Simulation summary

HSE06 (relaxed in HSE06) + transition-state theory with r2SCAN prefactors predicts that F on O's site in amorphous Ga-Zn oxide (Ga:Zn = 5:1) (mean over sites) (remark: a learned potential made the glass; not checked against measurements; a lower hop is often missed; one hop doesn't show how mobile it is) has a lg of the lowest-barrier F migration-hop rate in s⁻¹, charge +1, at 100 °C of -4.1, a lg of the lowest-barrier F migration-hop rate in s⁻¹, charge +1, at 250 °C of 0.8 and a lg of the lowest-barrier F migration-hop rate in s⁻¹, charge +1, at 400 °C of 3.6.

HSE06 + transition-state theory with r2SCAN prefactors gives oxygen vacancy in amorphous indium–gallium–zinc oxide (In:Ga:Zn atomic ratio 3:2:1) (mean over sites) (remark: a learned potential made the glass; not checked against measurements; leaves out hops that are too fast for the theory, which lowers the mean) a log10 rate constant (s⁻¹) at 100 °C for the lowest-barrier vacancy migration step, q = +2 of 4.0.